wurtzite GaN, Cr_Ga defect, charge -1, spin 2, about C3v symmetry, nucleus: Ga with 4 N at 1.92 to 1.97 Å, 3.17 Å from the atom with the most spin, mean of 3 alike
functional: HSE06
remark: the isotropic part lacks core polarization
isotropic hyperfine parameter a(⁶⁹Ga): 20.4 MHz
b(⁶⁹Ga) (axial hf term, A∥ = a + 2b): 0.88 MHz